Simulation summary

Crystal & Space group & Case & Method & Remark & Result & experiment \\
\hline
orthorhombic Sc$_{3}$Bi$_{2}$Se & Immm & - & GGA-PBEsol & - & Debye temperature from elastic constants 263.3 K & - \\
trigonal CaBe$_{2}$P$_{2}$ & P$\bar{3}$m1 & - & r²SCAN & - & formation energy from the elements -0.9 eV atom⁻¹ & - \\
orthorhombic CaGa$_{2}$S$_{2}$Se$_{2}$ & Cccm & - & HSE & - & calculated minimum direct band gap 3.308 eV & - \\
BaSr2Ga3Sn3H3 & R3 & - & HSE & - & calculated minimum direct band gap 1.065 eV & - \\
tetragonal AlPtNiZn & I$\bar{4}$m2 & - & PBEsol+DMFT & - & highest long-lived on-site d-electron moment in the paramagnetic (PM) phase 0.049 μB; largest instantaneous d-shell magnetic moment 0.946 μB; mass enhancement factor 1.155 & - \\
BCT-zinc monoxide & - & - & r²SCAN & - & a-axis length 5.528 Å; c lattice constant 3.252 Å; density 5.439 g cm⁻³; mean nearest-neighbour (NN) spacing 1.943 Å; minimum first-shell distance around Zn 1.943 Å; longest center-to-vertex distance in the Zn coordination polyhedron 2.012 Å & ZnO (P63mc): density = 5.61 g/cm³ (bulk) \\
TiIrAl5 & P4/mmm & - & GGA-PBEsol & - & N(E) within ~0.2 eV of E$_{F}$ 0.441 states/eV per atom; VRH shear modulus G 68.12 GPa; E$_{VRH}$ 173.1 GPa; elastic stiffness c11 233.1 GPa; elastic stiffness c12 52.56 GPa; elastic stiffness c13 84.53 GPa & - \\
rhombohedral Na$_{2}$MgHgF$_{6}$ & R3 & - & AK13 & - & m$_{e}$* 1.33 mₑ & - \\
tetragonal CuCd$_{2}$GaSe$_{4}$ & I$\bar{4}$ & -3.6% biaxial strain in the (110) plane, other dimensions held & GGA-PBEsol & without LO-TO splitting & highest Γ-point phonon frequency 270 cm-1 & - \\
cubic In$_{3}$Au$_{4}$Sn & Im$\bar{3}$m & - & OFR2 & doubtful: it includes the strain energy of another functional's geometry & formation energy from the elements -0.1 eV atom⁻¹ & - \\
trigonal Hf$_{4}$ZrS$_{9}$Te & P3m1 & +1.5% uniaxial strain along [11-20] & rVV10 & - & lowest ω$_{opt}$(Γ) (< 0 if imaginary) 12.56 cm-1 & - \\
rhombohedral In$_{3}$Ga$_{2}$P$_{3}$As$_{2}$ & R3m & - & r²SCAN & - & m$_{e}$* 0.06 mₑ & - \\